DFT results

| formula | space group | method | remark | result |
|---|---|---|---|---|
| Cd2AsI | I-42d | r2SCAN+D3(BJ) | - | harmonic mean of the directional hole effective masses 0.643 mₑ |
| tetragonal cesium magnesium lead selenide (Cs₂MgPbSe₄) | I-42m, no. 121 | LDA+SOC | - | harmonic mean of the directional hole effective masses 0.439 mₑ |
| monoclinic Ga₂AlSbAs₂ | Cm, no. 8 | r²SCAN | - | harmonic mean of the directional hole effective masses 0.150 mₑ |
| tetragonal Al₂SiSe | I-42d, no. 122 | GGA-PBEsol | - | harmonic mean of the directional hole effective masses 0.556 mₑ; Voigt–Reuss–Hill shear modulus 31.26 GPa; aggregate Young's modulus Y (VRH) 80.50 GPa; c11 89.53 GPa; c12 51.51 GPa |
| tetragonal Al₃AsSb₂ | P-4m2, no. 115 | r2SCAN+rVV10 | - | harmonic mean of the directional hole effective masses 0.220 mₑ |
| rhombohedral magnesium tin selenide (MgSnSe₃) | R-3, no. 148 | r²SCAN | - | harmonic mean of the directional hole effective masses 0.651 mₑ |
| monoclinic Ag₂GaBTe₂Se₂ | C2, no. 5 | PBEsol+D3 | doubtful | harmonic mean of the directional hole effective masses 0.610 mₑ |
| BaCaAs2 | P-6m2 | mBJ | - | harmonic mean of the directional hole effective masses 0.826 mₑ |
| monoclinic La₃LuN₂Se₂F₂ | Cm, no. 8 | r²SCAN | - | harmonic mean of the directional hole effective masses 2.258 mₑ; max. Γ phonon freq. (computed cell) 534.0 cm-1; mixing enthalpy with respect to C2/m La₂NSeF and C2/m Lu₂NSeF 54.22 meV per atom |
| monoclinic Be₂SnGeP₂As₂ | C2, no. 5 | r²SCAN | - | harmonic mean of the directional hole effective masses 0.209 mₑ; max. Γ phonon freq. (computed cell) 566.4 cm-1; mixing enthalpy with respect to I212121 BeSnPAs and I212121 BeGePAs 11.52 meV per atom |
| Sn3Ge3S2Se2Te2 | Cm | optB88-vdW | - | harmonic mean of the directional hole effective masses 0.214 mₑ |
| monoclinic BiSbSSe₂ | C2/m, no. 12 | r2SCAN+D3(BJ) | doubtful: the gap is so narrow that the bands may be inverted | harmonic mean of the directional hole effective masses 0.183 mₑ |